Calculated properties

Compound  Space group  Case  Method  Result
CaNiCo2O6  Cmcm  temperature: 300  Boltzmann equation in PET-MAD, on a structure that the potential relaxed and DFT didn't  isotropic average of the lattice thermal conductivity κ_l at room temperature from MLP-based BTE calculations 27.44 W/m·K; lattice contribution to the thermal conductivity at room temperature, maximum over all directions (Boltzmann transport, machine-learnt potential) 37.87 W/m·K; phonon thermal conductivity κ_ph in the direction where it is lowest, from the Boltzmann equation with an ML potential at room temperature 7.49 W/m·K; ratio of maximum to minimum directional lattice thermal conductivity at room temperature from the Boltzmann transport equation with a machine learning interatomic potential 5.05; mean phonon thermal conductivity κ_ph at room temperature for isotopically pure material (Boltzmann transport, machine-learned force field) 28.13 W/m·K; average fractional linewidth Γ/ω at room temperature from the phonon BTE with an ML potential 0.60 %
KHgI3  Pna21  -  r²SCAN+rVV10  shear modulus G 4 GPa; modulus of elasticity 11 GPa